| compound | case | theory | remark | result |
|---|---|---|---|---|
| amorphous Si28B6P4O75 (BPSG, 3 B : 2 P : 14 Si) | reaction P-O + HF → P-F + H-O of one molecule with one P-O bond, at one 1.56 Å bond picked as typical, with the attacked P bonded to 4 O, and the leaving O to 1 P and 1 Si at an angle of 134° to the bond, before the molecule comes | r2SCAN+rVV10 | the glass is a bond-switching model | atoms-in-molecules (AIM) charge on the P undergoing attack 3.76 e; AIM charge on the departing oxygen atom -1.60 e |
| phosphorus-doped oxide (PSG) with 1 P per 8 Si (Si32P4O74 cell) | reaction P-O + H2O → P-OH + H-O of one molecule with one P-O bond, at one 1.58 Å bond picked for a low transition state and for a low product, with the attacked P bonded to 4 O, and the leaving O to 1 P and 1 Si at an angle of 147° to the bond, with the molecule beside it, before it reacts | r2SCAN+rVV10 | the glass is a bond-switching model | atoms-in-molecules (AIM) charge on the P undergoing attack 3.78 e; AIM charge on the departing oxygen atom -1.60 e; Bader charge of the oxygen from the molecule -1.29 e; Bader effective charge of the H atom that undergoes transfer 0.66 e |